DFT results

MS2 run on SnZn4Se5 (I-4m2) (remark: doubtful: it includes the strain energy of another functional's geometry) finished: formation enthalpy = -0.50 eV/atom
r2SCAN run on CuPdNi2Al2 (Amm2) finished: formation enthalpy = -0.44 eV/atom
r²SCAN+D3(BJ) run on CaSbSe3 (R-3, rhombohedral) finished: formation enthalpy = -0.92 eV/atom
rMS-RPBEl run on PdNi6Co3Sn2 (P-3m1, trigonal) (remark: doubtful: it includes the strain energy of another functional's geometry) finished: formation enthalpy = -0.02 eV/atom
r2SCAN run on Cs2CuTe2 (C2/m) (remark: doubtful: it includes the strain energy of another functional's geometry) finished: formation enthalpy = -0.77 eV/atom
PET-OMat-S (machine-learned potential) run on stannite Cu2HgGeS4 (I-42m) finished: formation enthalpy = -0.29 eV/atom
BLYP run on dicobalt nitride (Co2N) (P4_2/mnm, tetragonal) finished: formation enthalpy = 0.02 eV/atom
PET-OMat-S (machine-learned potential) run on FeCuNi3 (Imm2) finished: formation enthalpy = -0.01 eV/atom
MACE-MPA-0 (machine-learned potential) run on Sn3HgSTe3 (R3m, rhombohedral) finished: formation enthalpy = -0.27 eV/atom
RPA@r²SCAN run on TiPtSe2Te2 (P-3m1, trigonal) finished: formation enthalpy = -0.59 eV/atom
PBEsol run on Zn4NiCuGa2 (P4/mmm, tetragonal) finished: formation enthalpy = -0.03 eV/atom
LDA run on Li2BaNb2O7 (I4/mmm) finished: formation enthalpy = -3.11 eV/atom